DFT results

According to DD-PBE0 on HSE06 geometries, magnesium replacing boron in cubic BN [F4̄3m] (charge +1, spin 1, about C3v symmetry, nucleus: B with 4 N at 1.56 to 1.57 Å, 2.77 Å from the atom with the most spin, mean of 3 alike) (remark: probably depends on the cell's size) has an isotropic ¹¹B hyperfine coupling constant of -2.23 MHz, a ¹¹B anisotropic hyperfine constant b (A∥ = a + 2b) of 0.24 MHz, a ¹¹B quadrupolar coupling constant C_Q of -0.11 MHz and a net spin within the atom's Voronoi cell of -0.003 electrons.